Co₆GaAl₅ [Cmmm, #65], under biaxial strain of +1% in the (001) plane, other dimensions fixed | HSE | DOS near EF (about ±0.4 eV): 0.273 states/eV per atom | E_strain: 3.304 meV/atom | avg. in-plane stress (+ = tension): 4.671 GPa
Co₃Al₂Si [P4/mmm, #123], spins antiparallel between neighbouring (110) planes | mBEEF | DOS near EF (about ±0.4 eV): 0.450 states/eV per atom | largest local magnetic moment (spin contribution): 0.743 μB
PdAgZnAl [P4₂/mmc, #131] | BEEF-vdW (remark: doubtful) | DOS near EF (about ±0.4 eV): 0.248 states/eV per atom
PtI₃ [P321, #150] | LDA (remark: doubtful: it relaxed to a cell whose proportions differ from the given one's by over 8%) | DOS near EF (about ±0.4 eV): 0.763 states/eV per atom
Al3B5N5As3 [P3m1] | rev-vdW-DF2 | DOS near EF (about ±0.4 eV): 0.314 states/eV per atom
Ti₆Fe₅Al [Immm, #71] | GGA-PBEsol | DOS near EF (about ±0.4 eV): 0.846 states/eV per atom
Ta₂Sb₂SO [P1̄, #2] | r²SCAN | DOS near EF (about ±0.4 eV): 0.426 states/eV per atom
Mg₄Ga₂N [I4₁/amd, #141] | mBEEF | DOS near EF (about ±0.4 eV): 0.154 states/eV per atom
Mo4Ru2NiAl9 [P4mm] | HSE12s | DOS near EF (about ±0.4 eV): 0.306 states/eV per atom
SrFeRhAs₂ [C2, #5] | vdW-DF-cx | DOS near EF (about ±0.4 eV): 0.534 states/eV per atom
AuSbAs [P213], at 1 GPa | N12 | DOS near EF (about ±0.4 eV): 0.397 states/eV per atom
tetragonal Ni₃P, +1.2% [001] uniaxial strain | LDA | DOS near EF (about ±0.4 eV): 0.654 states/eV per atom
Ca₂CrP₃ [P1̄, #2], -3% (001) biaxial strain | r2SCAN+rVV10 | DOS near EF (about ±0.4 eV): 0.409 states/eV per atom | E_strain: 10.15 meV/atom | avg. in-plane stress (+ = tension): -2.768 GPa
Sc₆TeS₄ [C2/m, #12] | HSE | DOS near EF (about ±0.4 eV): 0.434 states/eV per atom
Ni7PtSn8 [P-3m1], -2.25% uniaxial strain along [1-100] | HSE | DOS near EF (about ±0.4 eV): 0.342 states/eV per atom | E_strain: 3.009 meV/atom | longitudinal stress in uniaxial tension (+) or compression (−): -2.540 GPa
Sc₆TaO₁₂ [R3̄, #148] | GGA-PBEsol | DOS near EF (about ±0.4 eV): 0.581 states/eV per atom
ZrNi₈ [I4/mmm, #139], ISPIN = 1 | LDA | DOS near EF (about ±0.4 eV): 1.666 states/eV per atom
Cr4Ge2CN [P-3m1], spins ferromagnetic | r²SCAN | DOS near EF (about ±0.4 eV): 0.592 states/eV per atom | electron spin polarization in an energy window around EF: 31.58 % | largest local magnetic moment (spin contribution): 2.656 μB
Y6AsP4Bi [C2/m], -0.8% uniaxial strain along [001] | GGA-PBEsol | DOS near EF (about ±0.4 eV): 0.166 states/eV per atom | E_strain: 0.509 meV/atom | longitudinal stress in uniaxial tension (+) or compression (−): -0.874 GPa
BaZn₂ [Imma, #74] | rVV10 | DOS near EF (about ±0.4 eV): 0.689 states/eV per atom
ScICl [P1, #1], under biaxial strain of +1.5% in the (001) plane, other dimensions fixed | SG4 (remark: doubtful: the average over energy may be far from the value at the Fermi level itself, and can even change the other way) | DOS near EF (about ±0.4 eV): 0.690 states/eV per atom
TaW₃S₅Te₃ [P3m1, #156], under biaxial strain of -2.25% in the (0001) plane, other dimensions fixed | LDA | DOS near EF (about ±0.4 eV): 0.235 states/eV per atom
La₃Ni₂O₆ [I4/mmm, #139], -1.2% (001) biaxial strain | r²SCAN | DOS near EF (about ±0.4 eV): 0.180 states/eV per atom | E_strain: 4.787 meV/atom | avg. in-plane stress (+ = tension): -4.495 GPa
Nb₂GaSn₃ [Fdd2, #43], at the lattice parameters of Nb₂Sn₃Pb | HSE | DOS near EF (about ±0.4 eV): 0.377 states/eV per atom